Computed values

r2SCAN gives antifluorite Mg2Ge (Fm-3m) a single-crystal elastic constant C33 of 124 GPa, a single-crystal elastic constant C44 of 48.5 GPa and a single-crystal elastic constant C66 of 48.5 GPa. When Mg2Ge (Fm-3m) is measured, the C44 is 46.5 GPa.
r2SCAN predicts that infinite-layer NiLaO2 has a single-crystal elastic constant C33 of 260 GPa, a single-crystal elastic constant C44 of 46.7 GPa and a single-crystal elastic constant C66 of 90.1 GPa.